crystal, system, theory, summed spin population Σρ(O) [electrons], summed spin population Σρ(Tc) [electrons], summed spin population Σρ(Zr) [electrons]
monoclinic zirconium(IV) oxide, "technetium substitutional on zirconium, q = 0, S = 3/2, approximately C1 symmetry", DD-PBE0 on HSE06 geometries, 0.52, 2.42, 0.06